According to PET-MAD-S 1.6 (machine-learned potential), 2H-SiC has a stiffness matrix element C44 of 144.4 GPa, a Poisson's ratio (Voigt–Reuss–Hill average) of 0.174, a polycrystalline P-wave velocity of 11.64 km s⁻¹, an isotropic aggregate VS of 7.311 km s⁻¹ and an elastic-constant Debye temperature TD of 1099 K. Measurements on SiC (3C, F-43m) find a Debye temperature of 1200 K. Measurements on SiC (phase not stated) find a longitudinal speed of sound of 11.82 km/s (ceramic, 293 K, sintered) and a transverse speed of sound of 7700 m/s (ceramic, hot-pressed). Measurements on SiC (α, P63mc) find a Poisson's ratio of 0.19 (ceramic).